Calculations on Al2CoSi2 [#12] with MACE-MPA-0 (machine-learned potential) yield an atomic volume of 14.0 A^3/atom.